Computed values

| formula | symmetry | system | functional | surface energy σ [J/m²] |
|---|---|---|---|---|
| GeTe | P213 | (310) surface | r2SCAN meta-GGA | 0.2 |